Computed values

Calculations on Nb$_{2}$PbSn$_{2}$TiZr$_{3}$ (Amm2, No. 38) with DFT (r2SCAN) yield a formation energy of -0.28 eV/atom. Calculations on Mn3FePt2Al6 (I4mm) with BEEF-vdW (remark: doubtful: it includes the strain energy of another functional's geometry) yield a formation energy of -0.49 eV/atom. Calculations on a sheet of Ni5SnSe2 (I4/mmm) (1 layer) with DFT (r2SCAN) (remark: doubtful: it includes the strain energy of another functional's geometry) yield a formation energy of -0.26 eV/atom. Calculations on Hf6FeCo2N6 (Fmmm) with PET-OMat-S (machine-learned potential) yield a formation energy of -1.43 eV/atom. Calculations on InLa$_{5}$Se$_{4}$ (I4/m, No. 87) with DFT-PBEsol yield a formation energy of -1.68 eV/atom. With DFT (r2SCAN), we obtain for an isolated sheet of S$_{8}$Se$_{2}$Ta$_{2}$W$_{3}$ (Cm, No. 8) (1-layer-thick film) (remark: doubtful: it includes the strain energy of another functional's geometry) a formation energy of -0.97 eV/atom. Calculations on BiO$_{3}$Sr (R$\bar{3}$, No. 148) with hybrid DFT (HSE06) yield a formation energy of -1.77 eV/atom. Calculations on InNSr (P4/nmm, No. 129) with DFT (r2SCAN) yield a formation energy of -0.61 eV/atom. Calculations on MgO$_{5}$Zn$_{4}$ (Immm, No. 71) with DFT (r2SCAN) yield a formation energy of -1.82 eV/atom. With MACE-MPA-0 (machine-learned potential), we obtain for NiSiV (Pnma, No. 62) a formation energy of -0.58 eV/atom. With hybrid DFT (HSE06), we obtain for BeCl$_{3}$Rb (Cmc2$_{1}$, No. 36) a formation energy of -1.80 eV/atom. With DFT (r2SCAN), we obtain for Hg$_{3}$STe$_{2}$ (Cmc2$_{1}$, No. 36) a formation energy of -0.19 eV/atom.